| Crystal | Space group | Method | Result |
|---|---|---|---|
| GeSc$_{2}$SeTe$_{3}$ | No. 160 | LDA | density of states within about 0.2 eV of the Fermi energy 0.227 states/eV per atom |
| ZrTiNbAu | Cmm2 | r2SCAN | density of states within about 0.4 eV of the Fermi energy 1.004 states/eV per atom; Γ-point frequency of the computational cell's topmost phonon branch 248.7 cm-1 |